We ran r2SCAN+rVV10 on Cd1 Cl6 Pd1 (P$\bar{3}$1c, no. 163) and found that its net magnetic moment μ is 0.0 Bohr magnetons per atom.